At the r2SCAN+D3(BJ) level, Pt₄S₄Se₃Te (space group Pm) shows a DOS within ~0.4 eV of EF of 0.168 states/eV per atom.
According to HSE12, GaAlS₃ (space group R32) has a computed largest gap near EF of 2.669 eV and a computed highest occupied to lowest unoccupied eigenvalue gap of 2.669 eV.
According to r2SCAN+D3(BJ)-ATM, the YAlN₂ (010) surface (space group Pna2₁) (7.0 Å thick film) has an electron affinity of 1.64 eV.
At the r2SCAN meta-GGA level, PtPd₄Ag₃Au (space group Imm2) shows a mean Au–neighbor distance (12 nearest neighbors) of 2.836 Å.
At the r2SCAN meta-GGA level, Sr₃Mg₂Zn₇ (space group C2/m) shows a formation energy per atom of -0.18 eV per atom.
At the r2SCAN meta-GGA level, CoPt₅ (space group P6̄2m) shows an a-axis length of 4.760 Å and a lattice parameter c of 4.545 Å.
According to DFT (PBEsol), BaSbAsO6 (space group P312) has a GH of 46.60 GPa, an E_VRH of 121.5 GPa, a second-order elastic constant C11 of 222.0 GPa, a second-order elastic constant C12 of 100.2 GPa and a second-order elastic constant C13 of 52.92 GPa.
At the PBEsol+SOC level, AuCu3-type TbTl₃ (remark: not the ground state) shows a DOS within ~0.2 eV of EF of 2.206 states/eV per atom, a largest atomic spin magnetic moment of 5.591 μ_B and a maximum absolute local orbital moment of 1.795 μ_B.